Heusler InAg2Pr by PBEsol (remark: not the ground state) => density of states within about 0.2 eV of the Fermi level 2.491 states/eV per atom, mean Fermi velocity 1.053 10⁵ m/s, spin polarisation near the Fermi level 82.18 %, shear modulus (Hill average) 23.93 GPa, Young's modulus (Hill average) 65.08 GPa, elastic constant C11 98.56 GPa
Hf<sub>4</sub>TiW [Amm2] by HSE06 => density of states within about 0.2 eV of the Fermi level 0.780 states/eV per atom
TiTaFeCo [F-43m], -3% biaxial strain in the (001) plane by PBEsol => density of states within about 0.2 eV of the Fermi level 1.031 states/eV per atom, mean Fermi velocity 2.967 10⁵ m/s, spin polarisation near the Fermi level 5.57 %, largest spin moment on one atom 0.744 μB, magnetocrystalline anisotropy (positive for an easy axis) -0.051 meV/atom, magnetocrystalline anisotropy per volume (positive for an easy axis) -0.628 MJ/m³
Pt<sub>6</sub>Ag<sub>2</sub>Zn [Fmmm], under biaxial strain of +2.4% in the (001) plane by HISS => density of states within about 0.2 eV of the Fermi level 0.470 states/eV per atom, energy relative to the unstrained cell 13.54 meV/atom, mean in-plane stress, positive in tension 5.477 GPa